HSE06 run on m-zirconia, N_O-Y_Zr associate, charge +1, spin 1/2, on the O site with 3 Zr at a mean 2.09 Å, about C1 symmetry, nucleus: Zr with 7 O at 2.04 to 2.30 Å, 3.14 Å from the atom with the most spin finished: C_Q(⁹¹Zr) = -36.2 MHz, asymmetry parameter of the electric-field-gradient (EFG) tensor = 0.70, net spin within the atom's Voronoi cell = 0.011 electrons, atomic s spin population ρ_s (PAW sphere) = 0.003 electrons, N_p↑ − N_p↓ in the atom's PAW sphere = 0.001 electrons, d contribution to the site's PAW-sphere spin magnetisation = 0.006 electrons